Simulation summary

rock-salt VC (Fm-3m), +0.8% biaxial strain in the (001) plane; GFN1-xTB (tight binding); lowest optical phonon at the zone centre (negative if imaginary): 409.8 cm⁻¹
TlCu3O2 (R-3m); PBE; mean electron mass: 0.27 electron masses
Pt8GeSi3 (P2/m), -0.5% biaxial strain in the (001) plane; PBEsol; volume: 15.5 Å³ per atom
ordered Mg₀.₅Cd₀.₅Te (No. 123); PET-OMAD-S (machine-learned potential); lowest optical phonon at the zone centre (negative if imaginary): 26.42 cm⁻¹